Computed values

compound & space group & method & bulk modulus B [GPa] \\
\hline
Pt2GeSi & P4mm & DFT (PBEsol) & 183 \\